DFT results

* W2Se3Te in Pmm2, no. 25, neutral W-site vacancy (site 4 of 4), 24-site supercell: mTASK computed energy separation between the highest filled and lowest empty states 0.000 eV
* Fr4ZnP2 in R-3m, no. 166, neutral antisite P on the Zn sublattice, 28-site supercell: HSE06 (remark: doubtful) computed energy separation between the highest filled and lowest empty states 0.176 eV